Computed values

(0001) Sn4SbTe2 surface [R-3m] by DFT-r2SCAN → work function 5.19 eV
(10-12) Ba3AgRu2O9 surface [P63/mmc] by DFT-r2SCAN → work function 3.95 eV
(112) Sc2Pt2SnSb surface [P-4m2] by DFT-r2SCAN → work function 4.05 eV
(11-20) Lu6MgPt7 surface [R-3] by DFT-r2SCAN → work function 3.59 eV
(211) cubic SrNbO3 surface by DFT-r2SCAN → work function 2.93 eV
MgCu2Be3 [P6/mmm], (11-20) surface by DFT-r2SCAN → work function 4.39 eV
(120) LaNi2Ir3 surface [Amm2], non-spin-polarized by DFT-r2SCAN → work function 4.28 eV
B33 HfPt [Cmcm], (111) surface by DFT-r2SCAN → work function 4.12 eV
(111) LuHfTaNbC4 surface [P2/m] by DFT-r2SCAN → work function 3.59 eV
(001) CaRuSb surface [P4/nmm] by DFT-r2SCAN → work function 2.04 eV
(100) Rh5Si4 surface [P21/m] by DFT-r2SCAN → work function 4.53 eV
(01-13) Ru2B surface [P-3m1] by DFT-r2SCAN → work function 4.65 eV
(001) CrTiN2 surface [I41/amd] by DFT-r2SCAN → work function 3.08 eV
(10-1) Nb2Mo4C5 surface [C2/m] by DFT-r2SCAN → work function 3.95 eV
(001) CsPt3Ga4 surface [P4/mmm] by r2SCAN+rVV10 → work function 1.65 eV
(131) YNiSn3 surface [Cmmm], non-spin-polarized by DFT-r2SCAN → work function 4.01 eV
(111) Ba6RuTe2 surface [Fm-3m] by r2SCAN+rVV10 → work function 2.28 eV
(201) Pd5B2 surface [C2/c] by DFT-r2SCAN → work function 4.79 eV
(100) Zr4Ni2In5 surface [P2/m], non-spin-polarized by DFT-r2SCAN → work function 4.40 eV
(110) LaTh surface [P4/mmm] by DFT-r2SCAN → work function 2.98 eV
(210) VMnP surface [Pnma] by DFT-r2SCAN → work function 4.45 eV
(110) Ca2NiSi3 surface [Fmmm], non-spin-polarized by DFT-r2SCAN → work function 3.78 eV
La3Cu4Sn4 [Immm], (121) surface by DFT-r2SCAN → work function 3.57 eV
(11-3) AgNi2O4 surface [P2/m] by DFT-r2SCAN → work function 6.05 eV